Computed values

- freestanding ZrO2 membrane with (100) faces and 6 cation layers, derived from the antipolar orthorhombic Pbca polymorph, indexing cell 10.1 × 5.3 × 5.1 Å, biaxial strain: -1.5%, adsorbates: none: HSE06 on r²SCAN+rVV10 geometries (remark: not checked against measurements; the k-mesh can miss a band edge) ionisation energy (mean of both faces) 8.09 eV, electron affinity E_vac − E_C (avg. of both sides) 2.83 eV, computed band gap (counting any surface states) 5.27 eV
- free-standing (100) slab of tetragonal (P42/nmc) Hf0.5Zr0.5O2 with 8 cation layers, clean (2×1) surface unit cell, Hf planes alternating with Zr planes, indexed to a 3.6 × 3.6 × 5.2 Å bulk cell: one-shot HSE06 on r²SCAN+rVV10 orbitals and geometries (remark: this method missed its lab check; it may have no barrier to the lower form; only metastable; the k-mesh can miss a band edge) bulk-based ionization potential (IP) of the surface with higher E_vac 9.21 eV, ionization energy (IE) from the bulk VBM to the lower of the two faces' vacuum levels 7.71 eV
- freestanding HfO2 membrane with (100) faces and 6 cation layers, derived from the antipolar orthorhombic Pbca polymorph, orientation given for a 10.0 × 5.2 × 5.0 Å bulk cell, each surface carrying 1 adsorbed HCl per 26 Å²: r²SCAN+rVV10 (remark: not checked against measurements; sensitive to the arrangement of H; the k-mesh can miss a band edge) ionisation energy (mean of both faces) 8.18 eV, electron affinity E_vac − E_C (avg. of both sides) 3.65 eV, computed band gap (counting any surface states) 4.53 eV